{"compound": "In4NAs3", "space_group": "Amm2", "system": "-0.75% biaxial strain in the (001) plane", "method": "v2-sregTM", "electronic density of states near the Fermi level (within about 0.2 eV) [states/eV per atom]": 0.145}
{"compound": "GaPtSr", "space_group": "P6_3/mmc, No. 194", "method": "MS2", "electronic density of states near the Fermi level (within about 0.2 eV) [states/eV per atom]": 0.576}
{"compound": "CaPdAg4", "space_group": "F-43m", "system": "+0.5% biaxial strain in the (111) plane", "method": "HSE06", "electronic density of states near the Fermi level (within about 0.2 eV) [states/eV per atom]": 0.250, "E(ε) − E(0) [meV/atom]": 0.366, "mean in-plane stress σ_∥ (positive = tensile) [GPa]": 0.609}
{"compound": "Ru4NbMoTi2", "space_group": "P4/mmm, No. 123", "method": "r²SCAN", "electronic density of states near the Fermi level (within about 0.2 eV) [states/eV per atom]": 1.064}
{"compound": "CuAl2-type CuIn2", "space_group": "I4/mcm, No. 140", "method": "vdW-DF-C09", "electronic density of states near the Fermi level (within about 0.2 eV) [states/eV per atom]": 0.365}
{"compound": "AgGaTe4", "space_group": "P2/m, No. 10", "system": "at 1 GPa", "method": "TM", "electronic density of states near the Fermi level (within about 0.2 eV) [states/eV per atom]": 0.444}
{"compound": "Zr2YN3", "space_group": "I4/mmm, No. 139", "method": "r²SCAN-L", "electronic density of states near the Fermi level (within about 0.2 eV) [states/eV per atom]": 0.274}
{"compound": "LaAg2Ca", "space_group": "Fm-3m, No. 225", "method": "r²SCAN+D4", "electronic density of states near the Fermi level (within about 0.2 eV) [states/eV per atom]": 0.753, "⟨v_F⟩ [10⁵ m/s]": 4.423}
{"compound": "columbium", "system": "+2% equibiaxial strain in (001)", "method": "vdW-DF-cx", "electronic density of states near the Fermi level (within about 0.2 eV) [states/eV per atom]": 1.550, "⟨v_F⟩ [10⁵ m/s]": 5.419, "E(ε) − E(0) [meV/atom]": 9.789, "mean in-plane stress σ_∥ (positive = tensile) [GPa]": 4.030}
{"compound": "InAuAg2", "space_group": "P4/mmm, No. 123", "method": "PBEsol", "electronic density of states near the Fermi level (within about 0.2 eV) [states/eV per atom]": 0.287, "⟨v_F⟩ [10⁵ m/s]": 12.04, "isotropic shear modulus μ (Hill approximation) [GPa]": 24.92, "Young's modulus (Voigt–Reuss–Hill average) [GPa]": 69.70, "C11 [GPa]": 136.8, "C12 [GPa]": 122.4}
{"compound": "Ag2Ru5", "space_group": "I4/mmm", "method": "r²SCAN", "electronic density of states near the Fermi level (within about 0.2 eV) [states/eV per atom]": 1.012}
{"compound": "Hf2CN", "space_group": "P4/nmm", "method": "r²SCAN", "electronic density of states near the Fermi level (within about 0.2 eV) [states/eV per atom]": 0.187}